Simulation summary

* InGaZnO4 (amorphous, quench rate = 270 K/ps), O atom (bonded to 2 Ga and 1 Zn; to 2 Ga and 2 Zn without the defect; 2.37 Å from the defect) at an O vacancy (charge +2; the missing O was bonded to 2 Ga and 1 Zn; nearest metals Ga at 2.1 Å, Ga at 2.7 Å, Zn at 2.7 Å, Ga at 3.4 Å and Zn at 3.9 Å): LAK on r2SCAN geometries (remark: such values missed their lab check; a learned potential made the glass; the sign means little, as η is near 1) ¹⁷O NMR quadrupolar coupling parameter C_Q 4.69 MHz
* a-In–Ga–Zn–O with cation ratio In:Ga:Zn = 3:1:2, O atom (bonded to 2 In and 1 Zn at 1.88 to 2.10 Å), no defects, quench #2: LAK on r2SCAN geometries (remark: such values missed their lab check; a learned potential made the glass) ¹⁷O NMR quadrupolar coupling parameter C_Q 4.61 MHz
* a-InGaO (In:Ga = 1:2), O atom (bonded to 2 In and 2 Ga at 1.94 to 2.21 Å), no defects, quench #1: r2SCAN with semicore states (remark: such values missed their lab check; a learned potential made the glass) ¹⁷O NMR quadrupolar coupling parameter C_Q 1.81 MHz
* a-In–Ga–Zn–O with cation ratio In:Ga:Zn = 4:2:3, O atom (neighbours Zn at 2.00 Å (which has 5 O), In at 2.10 Å (5 O), In at 2.23 Å (5 O), In at 2.26 Å (6 O); 2.58 Å from the defect) at an O vacancy holding two H (charge 0; as two H on metals; the missing O was bonded to 3 In; nearest metals In at 2.0 Å, In at 2.2 Å, In at 2.3 Å, Ga at 3.0 Å and Zn at 3.1 Å): r2SCAN (remark: such values missed their lab check; a learned potential made the glass; the sign means little, as η is near 1) ¹⁷O NMR quadrupolar coupling parameter C_Q -1.60 MHz, asymmetry parameter of the nuclear quadrupole interaction 0.89